First-principles data

Calculations on the gas-phase reaction RhCp(CO)(PEt3) → RhCp(PEt3) + CO with a collision-limit estimate on ωB97M(2)//PBE0-D3(BJ) (remark: not checked against measurements; a ground state's spin is unsure) yield a log10 of an upper bound on the high-pressure rate constant in s⁻¹ (200 °C) of -9.2, a log10 of an upper bound on the high-pressure rate constant in s⁻¹ (300 °C) of -4.5 and a log10 of an upper bound on the high-pressure rate constant in s⁻¹ (400 °C) of -1.1.
With a collision-limit estimate on ωB97M-V//PBE0-D3(BJ), we obtain for the gas-phase reaction GeH3Br → GeH3 + Br (remark: not checked against measurements) a log10 of an upper bound on the high-pressure rate constant in s⁻¹ (200 °C) of -20.1, a log10 of an upper bound on the high-pressure rate constant in s⁻¹ (300 °C) of -13.7 and a log10 of an upper bound on the high-pressure rate constant in s⁻¹ (400 °C) of -9.3.